Calculated properties

Formula; Symmetry; Method; Formation energy per atom [eV atom⁻¹]
Ba2Cu2Cm2Ti2O11; P4/mmm, tetragonal; r2SCAN+U; -2.90
NiMn2S4; C2/m; r²SCAN; -0.77
Ti3AuAl2; Cmmm, orthorhombic; r²SCAN; -0.50
KIn4; I4/mmm, tetragonal; r²SCAN; -0.25
Mg2AtBr3; P-3m1, trigonal; r2SCAN+rVV10; -1.50
Mg5Pt2AgIn2; P4/mbm, tetragonal; r²SCAN; -0.41
Cu2MnSbS4; I-42m; r²SCAN; -0.44
Mg2FeO4; Fd-3m, cubic; r2SCAN+U; -2.21
Y3Ag4MnS8; C2/m, monoclinic; r²SCAN; -1.28
La15Mg4In; P4/mmm; r²SCAN; -0.10
C7H7BrN2O; P21, monoclinic; r2SCAN+rVV10; -0.20
LiAc3B2O8; P-3m1, trigonal; r²SCAN; -3.24